Calculated properties

CdBe4S2Se3 in Imm2, under uniaxial strain of -1.5% in the [010] direction / LDA / strain energy per atom: 1.594 meV/atom / axial stress under uniaxial loading (tensile positive): -1.908 GPa
BaWSe4 in I4_1/amd, -1% equibiaxial strain in (001) / PET-OMat-S+D3(BJ) (machine-learned potential) / strain energy per atom: 1.111 meV/atom / average in-plane stress (tensile positive): -0.519 GPa
ZnSnBi2 in I-42d, under uniaxial strain of +1.5% in the [001] direction / PET-OMat-S (machine-learned potential) / strain energy per atom: 0.753 meV/atom / axial stress under uniaxial loading (tensile positive): 0.456 GPa
chalcopyrite zinc germanium diarsenide, +3.6% biaxial (110) strain at constant perpendicular cell length / PBEsol / strain energy per atom: 27.40 meV/atom / average in-plane stress (tensile positive): 5.033 GPa
GaAlN2 in R3m, under uniaxial strain of +1% in the [11-20] direction / r2SCAN+D3(BJ) / strain energy per atom: 1.006 meV/atom / axial stress under uniaxial loading (tensile positive): 3.052 GPa
NaAg3HfS4 in P-43m, +3.38% [001]/[110] shear strain / optB88-vdW / strain energy per atom: 0.214 meV/atom / shearing stress: 0.327 GPa
Ti6SeO5 in P-62m, -2% equibiaxial strain in (10-10) / r²SCAN / strain energy per atom: 12.63 meV/atom / average in-plane stress (tensile positive): -9.669 GPa
wurtzite BP in P63mc, -3.6% uniaxial strain along [0001] / PBEsol / strain energy per atom: 23.06 meV/atom / axial stress under uniaxial loading (tensile positive): -18.29 GPa
TiMoSi3C5 in P3m1, +2% biaxial (0001) strain at constant perpendicular cell length / PET-OMat-S (machine-learned potential) / strain energy per atom: 11.86 meV/atom / average in-plane stress (tensile positive): 8.018 GPa
MgZn3S3Se in Amm2, -2% equibiaxial strain in (001) / LDA / strain energy per atom: 4.379 meV/atom / average in-plane stress (tensile positive): -1.748 GPa
MgYAuGa in F-43m, under uniaxial strain of -1% in the [110] direction / HSE06 / strain energy per atom: 0.647 meV/atom / axial stress under uniaxial loading (tensile positive): -0.858 GPa
GeSi3 in P3m1, -2.4% equibiaxial strain in (0001) / r²SCAN / strain energy per atom: 18.08 meV/atom / average in-plane stress (tensile positive): -6.008 GPa
Sn7Se2Te5 in C2/m, +3% shear strain between [100] and [010] / r²SCAN / strain energy per atom: 4.418 meV/atom / shearing stress: 1.542 GPa
AlB2PAs2 in Imm2, under uniaxial strain of +2.4% in the [010] direction / PET-OMat-S (machine-learned potential) / strain energy per atom: 5.643 meV/atom / axial stress under uniaxial loading (tensile positive): 4.658 GPa
Sc4Se3SCl4 in Fmm2, -1% biaxial strain in the (001) plane / SevenNet-l3i5+D3(BJ) (machine-learned potential) / strain energy per atom: 1.802 meV/atom / average in-plane stress (tensile positive): -1.238 GPa
In2Al3N5 in R-3m, under uniaxial strain of +2% in the [11-20] direction / PBEsol / strain energy per atom: 4.188 meV/atom / axial stress under uniaxial loading (tensile positive): 6.740 GPa
In4AlGaN6 in Pm, +2% uniaxial strain along [100], other dimensions held / PET-OMat-S (machine-learned potential) / strain energy per atom: 4.318 meV/atom / axial stress under uniaxial loading (tensile positive): 4.779 GPa
GaAl3P2Bi2 in R3m, +1.5% biaxial (0001) strain at constant perpendicular cell length / r²SCAN / strain energy per atom: 5.022 meV/atom / average in-plane stress (tensile positive): 2.002 GPa
InAlN2 in P3m1, +0.5% equibiaxial strain in (11-20) / OFR2 / strain energy per atom: 1.402 meV/atom / average in-plane stress (tensile positive): 1.630 GPa
cadmium(II) sulfide (CdS) in P4_2/mnm, under uniaxial strain of -3.6% in the [110] direction, other dimensions fixed / r²SCAN / strain energy per atom: 7.627 meV/atom / axial stress under uniaxial loading (tensile positive): -2.572 GPa
HgZn4SSe4 in R3m, +1% biaxial (10-10) strain at constant perpendicular cell length / Stillinger-Weber (force field) / strain energy per atom: 2.192 meV/atom / average in-plane stress (tensile positive): 1.499 GPa
SiGe in Imm2, -2.4% biaxial (001) strain at constant perpendicular cell length / GFN1-xTB (tight binding) / strain energy per atom: 15.96 meV/atom / average in-plane stress (tensile positive): -4.646 GPa
InAl2NAs2 in Imm2, -2.25% equibiaxial strain in (100) / PBEsol / strain energy per atom: 10.92 meV/atom / average in-plane stress (tensile positive): -4.010 GPa
PoTeSe4 in P2/m, +1.8% shear strain between [100] and [010] / LDA / strain energy per atom: 0.742 meV/atom / shearing stress: 0.488 GPa
wurtzite cadmium(II) selenide, -1.5% equibiaxial strain in (11-20) / bond-order (force field) / strain energy per atom: 3.197 meV/atom / average in-plane stress (tensile positive): -1.325 GPa
orthorhombic tridymite (SiO2) in C2221, +1% biaxial strain in the (100) plane / PBEsol / strain energy per atom: 0.799 meV/atom / average in-plane stress (tensile positive): 0.817 GPa
BeAl2Te3Se in P1, +1.5% uniaxial strain along [100] / PET-MAD-S 1.6 (machine-learned potential) / strain energy per atom: 0.854 meV/atom / axial stress under uniaxial loading (tensile positive): 0.675 GPa
calcite calcium carbonate, +2.25% biaxial (10-10) strain at constant perpendicular cell length / LDA / strain energy per atom: 7.263 meV/atom / average in-plane stress (tensile positive): 4.211 GPa
La3AlO in Pm-3m, +3.38% shear strain between [110] and [001] / PET-MAD-S 1.6 (machine-learned potential) / strain energy per atom: 3.649 meV/atom / shearing stress: 1.348 GPa
dihafnium sulfide (Hf2S) in P6_3/mmc, -1.5% equibiaxial strain in (0001) / MACE-MPA-0 (machine-learned potential) / strain energy per atom: 9.356 meV/atom / average in-plane stress (tensile positive): -5.152 GPa
BeAg2GeS4 in I-4, +1.12% [110]/[001] shear strain / r²SCAN / strain energy per atom: 0.186 meV/atom / shearing stress: 0.273 GPa
Cs2CaCd2Se4 in C2/m, -3% biaxial (010) strain at constant perpendicular cell length / PET-OMAD-S (machine-learned potential) / strain energy per atom: 10.49 meV/atom / average in-plane stress (tensile positive): -1.962 GPa